Computed values

| compound | symmetry | case | functional | remark | result |
|---|---|---|---|---|---|
| monoclinic CoPb2TeO6 | C2/m | Ga-on-Co substitution (Ga_Co), 1 out of 4 | HSE06 hybrid DFT | doubtful: the moment doesn't fit the electron count, so bands are partly filled on this k-mesh | calculated widest gap near the Fermi level 1.918 eV; calculated gap between filled and empty levels 0.000 eV; net spin moment of the cell 8.5 μB; largest spin moment on one atom 2.698 μB |
| Tl3In3Ga2C6 | Pm | - | PET-MAD-S 1.6 (machine-learned potential) | - | energy of formation 1.08 eV per atom |